DFT results

Calculations on an O atom (bonded to C and Al) of intact adsorbed Al(OMe)3 on low-cristobalite SiO<sub>2</sub> (101) facet terminated by single silanols at 4.9/nm² (surface coverage 0.61 nm⁻²) with r2SCAN on r2SCAN+rVV10 geometries yield a Bader effective charge of oxygen in the ground state of -1.39 e, a q<sub>Bader</sub>(O) with the core hole (hole charge included) of -0.75 e and a change in adsorbate Bader electron population from the ground state to the core-hole state (overestimates electron transfer) of 0.07.

Calculations on a surface O atom (bonded to 2 Al, and to C of the adsorbate; accepting an H bond from O; level with the adsorbate-free surface's top heavy atom) beside reacted CH2 (turned into CH3 (with H from the slab, on O)) on hydroxylated α-Al<sub>2</sub>O<sub>3</sub>(0001) (15.3 bridging OH/nm²) (surface coverage 0.73 nm⁻²) with r2SCAN on r2SCAN+rVV10 geometries (remark: other products may be lower) yield a Bader effective charge of oxygen in the ground state of -1.39 e and a q<sub>Bader</sub>(O) with the core hole (hole charge included) of -0.80 e.

With r2SCAN on r2SCAN+rVV10 geometries, we obtain for an O atom (in C5H7O2; bonded to C; accepting 2 H bonds from O) of reacted acetylacetone (enol) (split into C5H7O2 (on Hf) and H (on O)) on hydroxyl-covered monoclinic HfO<sub>2</sub>(001) with a bridging OH density of 7.6 × 10¹⁴ cm⁻² (surface coverage 0.95 nm⁻²) (remark: other products may be lower) a Bader effective charge of oxygen in the ground state of -1.24 e, a q<sub>Bader</sub>(O) with the core hole (hole charge included) of -0.74 e and a change in adsorbate Bader electron population from the ground state to the core-hole state (overestimates electron transfer) of 0.15.